Computed values

TaCo<sub>2</sub> in Cmcm, #63 was studied in r²SCAN, where its calculated density equals 13.21 g/cm³, its average nearest-neighbor distance ⟨d<sub>NN</sub>⟩ equals 2.513 Å, its a-axis length equals 3.562 Å, its b equals 11.41 Å, its lattice constant c equals 3.696 Å and its mean bond length between the Co site and its 12 nearest neighbours equals 2.598 Å. When TaCo2 (α, MgZn2 type, P63/mmc) is measured, the density is 12.73 g/cm³ (X-ray density, X-ray diffraction). Within r²SCAN, Zr<sub>6</sub>GaSi in P-6m2, #187 is found to have a calculated density of 6.609 g/cm³, an average nearest-neighbor distance ⟨d<sub>NN</sub>⟩ of 2.976 Å, an a-axis length of 6.116 Å, a lattice constant c of 5.005 Å and a mean bond length between the Zr site and its 12 nearest neighbours of 3.066 Å. Within PBEsol, Fe3Co3Ni2 in Fmmm is found to have a calculated density of 8.952 g/cm³, an average nearest-neighbor distance ⟨d<sub>NN</sub>⟩ of 2.466 Å, an a-axis length of 6.928 Å, a b of 7.018 Å, a lattice constant c of 7.045 Å and a mean bond length between the Ni site and its 12 nearest neighbours of 2.474 Å. Within PBEsol, tetragonal BiCu2NdO2Se2 in P4mm is found to have a calculated density of 8.332 g/cm³, an average nearest-neighbor distance ⟨d<sub>NN</sub>⟩ of 2.383 Å, an a-axis length of 3.912 Å, a lattice constant c of 8.728 Å and a mean bond length between the Nd site and its 4 nearest neighbours of 2.334 Å. PbZn<sub>5</sub>S<sub>6</sub> in P3m1, #156 was studied in PBEsol, where its calculated density equals 4.759 g/cm³, its average nearest-neighbor distance ⟨d<sub>NN</sub>⟩ equals 2.359 Å, its a-axis length equals 3.828 Å, its lattice constant c equals 19.98 Å and its mean bond length between the Zn site and its 4 nearest neighbours equals 2.332 Å. Within r²SCAN, KCu3S2 in R-3m is found to have a calculated density of 4.498 g/cm³, an average nearest-neighbor distance ⟨d<sub>NN</sub>⟩ of 2.530 Å, an a-axis length of 3.966 Å, a lattice constant c of 23.89 Å and a mean bond length between the K site and its 8 nearest neighbours of 3.219 Å. When KCu3S2 (CsAg3S2 type, C2/m) is measured, the density is 4.46 g/cm³ (X-ray density, X-ray diffraction). Within PBEsol, Na2UBr6 in Fm-3m is found to have a calculated density of 4.240 g/cm³, an average nearest-neighbor distance ⟨d<sub>NN</sub>⟩ of 2.960 Å, an a-axis length of 10.62 Å and a mean bond length between the Na site and its 12 nearest neighbours of 3.754 Å. HfRhNiZn in I-4m2, #119 was studied in r²SCAN, where its calculated density equals 11.70 g/cm³, its average nearest-neighbor distance ⟨d<sub>NN</sub>⟩ equals 2.676 Å, its a-axis length equals 4.066 Å, its lattice constant c equals 6.961 Å and its mean bond length between the Ni site and its 12 nearest neighbours equals 2.742 Å. Within r²SCAN, Mg2Hg6S5Se3 in P3m1 is found to have a calculated density of 6.454 g/cm³, an average nearest-neighbor distance ⟨d<sub>NN</sub>⟩ of 2.551 Å, an a-axis length of 4.225 Å, a lattice constant c of 27.45 Å and a mean bond length between the Hg site and its 4 nearest neighbours of 2.608 Å. SbS in P6<sub>3</sub>mc, #186 was studied in rVV10, where its calculated density equals 4.241 g/cm³, its a-axis length equals 4.955 Å and its lattice constant c equals 5.665 Å. Within HSE06, MgPbZn<sub>2</sub>Te<sub>4</sub> in Amm2, #38 is found to have a calculated density of 5.250 g/cm³, an average nearest-neighbor distance ⟨d<sub>NN</sub>⟩ of 2.756 Å, an a-axis length of 4.490 Å, a b of 9.210 Å, a lattice constant c of 13.35 Å and a mean bond length between the Pb site and its 4 nearest neighbours of 3.068 Å. Co<sub>6</sub>BGa<sub>2</sub> in P-62m, #189 (opposite spins on successive (0001) layers) was studied in PBEsol, where its calculated density equals 8.940 g/cm³ and its average nearest-neighbor distance ⟨d<sub>NN</sub>⟩ equals 2.228 Å. Cu<sub>2</sub>MoBr<sub>6</sub> in R-3, #148 was studied in r2SCAN+rVV10, where its calculated density equals 5.084 g/cm³, its average nearest-neighbor distance ⟨d<sub>NN</sub>⟩ equals 2.370 Å, its a-axis length equals 6.565 Å, its lattice constant c equals 18.44 Å and its mean bond length between the Br site and its 2 nearest neighbours equals 2.457 Å. Nb3VCr2Co2 in Cmcm was studied in r²SCAN, where its calculated density equals 8.351 g/cm³, its average nearest-neighbor distance ⟨d<sub>NN</sub>⟩ equals 2.564 Å, its a-axis length equals 6.203 Å, its b equals 11.82 Å and its lattice constant c equals 5.981 Å. Within PBEsol, Cd<sub>5</sub>S<sub>2</sub>Se<sub>2</sub>Te in P1, #1 (Cm configuration, 47% heteroatomic pairs) is found to have a calculated density of 6.809 g/cm³ and an average nearest-neighbor distance ⟨d<sub>NN</sub>⟩ of 2.693 Å. Cs<sub>2</sub>MnF<sub>2</sub>Br<sub>4</sub> in I4/mmm, #139 was studied in PBEsol, where its calculated density equals 4.132 g/cm³, its average nearest-neighbor distance ⟨d<sub>NN</sub>⟩ equals 2.499 Å, its a-axis length equals 7.199 Å, its lattice constant c equals 10.52 Å and its average distance from the Br site to its first coordination shell equals 2.440 Å. Pd<sub>7</sub>AgCuSn<sub>3</sub> in Imm2, #44 was studied in r²SCAN, where its calculated density equals 10.96 g/cm³, its average nearest-neighbor distance ⟨d<sub>NN</sub>⟩ equals 2.759 Å, its a-axis length equals 4.105 Å, its b equals 4.137 Å, its lattice constant c equals 22.70 Å and its average distance from the Pd site to its first coordination shell equals 2.947 Å. HfW2Se4Te2 in P3m1 was studied in r2SCAN+rVV10, where its calculated density equals 8.796 g/cm³, its average nearest-neighbor distance ⟨d<sub>NN</sub>⟩ equals 2.664 Å, its a-axis length equals 3.363 Å, its lattice constant c equals 21.54 Å and its mean bond length between the Hf site and its 6 nearest neighbours equals 2.906 Å. Within r²SCAN, Pt<sub>3</sub>Ir<sub>2</sub>CuAl<sub>6</sub> in Cmmm, #65 is found to have a calculated density of 11.95 g/cm³, an average nearest-neighbor distance ⟨d<sub>NN</sub>⟩ of 2.627 Å, an a-axis length of 5.721 Å, a b of 17.41 Å, a lattice constant c of 3.336 Å and a mean bond length between the Ir site and its 14 nearest neighbours of 2.806 Å. Within r2SCAN+D3(BJ), C<sub>2</sub>H<sub>6</sub>Te<sub>2</sub> in P2<sub>1</sub>2<sub>1</sub>2<sub>1</sub>, #19 is found to have a calculated density of 3.317 g/cm³, an average nearest-neighbor distance ⟨d<sub>NN</sub>⟩ of 1.321 Å, an a-axis length of 5.750 Å, a b of 7.545 Å, a lattice constant c of 13.17 Å and an average distance from the Te site to its first coordination shell of 1.667 Å. Within PBEsol, ilmenite CdTiO3 in R-3 is found to have a calculated density of 5.874 g/cm³, an average nearest-neighbor distance ⟨d<sub>NN</sub>⟩ of 1.950 Å, an a-axis length of 5.242 Å, a lattice constant c of 14.85 Å and a mean bond length between the Cd site and its 4 nearest neighbours of 2.267 Å. When it is measured, the density is 5.8 g/cm³ (ilmenite) and a = 5.234, c = 14.822 Å (ilmenite, powder). Within PBEsol, Mn<sub>3</sub>Al<sub>5</sub> in P4/mmm, #123 is found to have a calculated density of 4.822 g/cm³, an average nearest-neighbor distance ⟨d<sub>NN</sub>⟩ of 2.503 Å, an a-axis length of 3.001 Å, a lattice constant c of 11.46 Å and a mean bond length between the Mn site and its 8 nearest neighbours of 2.515 Å. Within r2SCAN+D3(BJ), VMo<sub>3</sub>SSe<sub>7</sub> in Pm, #6 is found to have a calculated density of 6.406 g/cm³, an average nearest-neighbor distance ⟨d<sub>NN</sub>⟩ of 2.472 Å, an a-axis length of 5.698 Å, a b of 3.287 Å, a lattice constant c of 12.78 Å and an angle β between the conventional lattice vectors a and c of 90.27 deg. Within HSE06, PbZn2S3 in P3m1 is found to have a calculated density of 4.958 g/cm³, an average nearest-neighbor distance ⟨d<sub>NN</sub>⟩ of 2.431 Å, an a-axis length of 3.917 Å, a lattice constant c of 10.94 Å and a mean bond length between the Zn site and its 4 nearest neighbours of 2.379 Å.